First-principles data

Calculations on CuAl7 (C2/m) with AM05 yield a V/N of 15.4 Å³ per atom.
With DFT-LDA, we obtain for orthorhombic ZrTi₂O (Cmmm) a calculated band gap Eg of 0.00 eV.